With RPBE on rescaled rev-vdW-DF2 geometries, we obtain for one chlorine atom incorporated on the silicon sublattice of CoSi at 0.6 Å below the Co/Si-terminated (100) face (off-site relaxation of Cl) (remark: the same calculation in rev-vdW-DF2 missed its lab check on pure metals; the clean slab may be magnetic) a Cl_Si defect formation energy with chemical potentials fixed by gas-phase HCl minus ½ H2 for Cl and the elemental solid for Si of 1.58 eV.
Calculations on the TS for inward diffusion of H at Cu(111) (9.9 hydrogen adatoms per square nanometer (5 per cell), all left on the surface but the most weakly bound, which is between its best surface site and its best buried site no deeper than 2.15 Å) with rev-vdW-DF2 (remark: the saddle leads to a state with another adatom moved) yield a H local-mode frequency, lower of two normal to the migration path, host frozen of 1215 cm-1 and a higher frequency of the two H modes orthogonal to the reaction coordinate in a rigid host of 1776 cm-1.
Calculations on a regular Ga-O bond near the interface of amorphous Al2O3 on β-Ga2O3(-201) (1.8 Å into the β-Ga2O3 from interface 1, total charge 0, reaction: Ga-O + H2 → Ga-H + H-O) with hybrid DFT (HSE06) (remark: one path at one site in one model; not checked against measurements) yield a ΔE_TS vs. neutral site + H2(g) of 3.36 eV.
With B2GP-PLYP-D3(BJ)//ωB97X-D3(BJ), we obtain for the gas-phase dissociation GeCl(NH2)3 → Ge(NH2)3 + Cl (remark: not checked against measurements) a bond strength (BDE, 0 K) of 4.24 eV.
With LAK on r2SCAN geometries, we obtain for a Zn atom (bonded to 3 O at 1.85 to 2.03 Å) in amorphous In-Ga-Zn oxide (In:Ga:Zn = 2:2:1) (defect-free, quenched sample 3) (remark: such values missed their lab check; a learned potential made the glass) a C_Q(⁶⁷Zn) of 47.2 MHz.
Calculations on a surface Rh atom (bonded to 9 Rh, and to P of the adsorbate; 0.2 Å above the adsorbate-free surface's top heavy atom) beside intact adsorbed PH3 on bare Rh(111) (coverage 1.01 per nm²) with r2SCAN+rVV10 (remark: at best metastable, as a reacted form is lower) yield a d_min(Rh–Rh) of 2.70 Å, a d_max(Rh–Rh) of 2.76 Å and a r(Rh_surf–P_ads) of 2.19 Å.
With DD-r2SCAN, we obtain for a vacancy of Zr in HfZrO4 (space group Pc) (net spin 1 μB at charge -1 and 0 μB at charge -2) (remark: such barriers missed their lab check, and real ones can be far lower) a classical electron capture barrier at charge -1 from the configuration coordinate diagram of 1.16 eV and a Marcus activation energy for electron capture by the defect in charge state -1 of 1.03 eV.
With hybrid DFT (HSE06), we obtain for vanadium (V, which isn't a vacancy) on W's site in 2H-WS2 (space group P63/mmc) (remark: less sure for a partly filled d or f shell; this method missed its lab check) a (0/−) level relative to the valence band maximum of 0.18 eV and a (0/−) level's depth below the conduction band minimum of 1.41 eV.